DFT results

Al3Zr in I4/mmm, Cl on Al's site, the 4c Al site, D023 structure by r2SCAN (remark: not checked against measurements) -> defect formation energy relative to the lowest-energy Cl site at the Al-rich limit where a native defect becomes spontaneous 2.32 eV, defect formation energy relative to the lowest-energy Cl site at the Zr-rich limit where a native defect becomes spontaneous 0.19 eV, defect formation energy relative to the lowest-energy Cl site, with chemical potentials halfway between their extremes 0.45 eV
Al3Nb in I4/mmm, Cl on Al's site, the 2b Al site, D022 structure by RPBE (remark: not checked against measurements) -> defect formation energy relative to the lowest-energy Cl site at the Al-rich limit where a native defect becomes spontaneous 2.87 eV, defect formation energy relative to the lowest-energy Cl site at the Nb-rich limit where a native defect becomes spontaneous 0.04 eV, defect formation energy relative to the lowest-energy Cl site, with chemical potentials halfway between their extremes 0.96 eV